First-principles data

Task: estimate the HSE06 result for CuSn4 (Ccce).
Answer: calculated bandgap 0.0 eV

Task: estimate the HSE06 result for Ga_Ge (site 1 of 2) in monoclinic ordered Hf₀.₅Ti₀.₅GeO₄ (No. 3) (substitution level 1/8).
Answer: calculated electronic gap between occupied and empty levels 0.000 eV

Q: What does rMS-RPBEl give for tetragonal Fe₂PdPtSi₂ (No. 99)?
A: The near-Fermi-level density of states (DOS, window half-width ≈ 0.4 eV) is 0.578 states/eV per atom, the spin polarisation of the electronic states near the Fermi level is -67.07 % and the largest single-site spin moment (m_max) is 2.026 Bohr magnetons.

Task: estimate the GAM result for Ti3Co3NiPtAl2 (Cm) (remark: doubtful: it includes the strain energy of another functional's geometry).
Answer: E_f -0.4 eV per atom

Q: What does HISS give for O_F (site 1 of 2) in monoclinic F₆In₂Ti (No. 12) (substitution level 1/18)?
A: The calculated electronic gap between occupied and empty levels is 1.207 eV, the net magnetic moment of the simulation cell (spin only) is 1 Bohr magnetons and the largest single-site spin moment (m_max) is 0.143 Bohr magnetons.

Task: estimate the HISS result for a (010)-oriented surface of monoclinic CoNi₃Pt₂ (No. 8) (film thickness 6.6 Å) (remark: doubtful: it includes the strain energy of another functional's geometry).
Answer: specific surface energy 1.9 J m⁻²

Q: What does HISS give for a (110)-oriented surface of monoclinic La₂O₇Ti₂ (No. 12) (film thickness 5.8 Å)?
A: The electron affinity (EA) is 1.8 eV.

Q: What does PBEsol give for Ge_P in monoclinic Fe₂O₇P₂ (No. 12) (substitution level 1/6) (remark: doubtful: the cells may differ in a second way, such as a distortion that only some of them made, so their differences needn't come from the stated change)?
A: The substitution energy E_sub is 1.6 eV.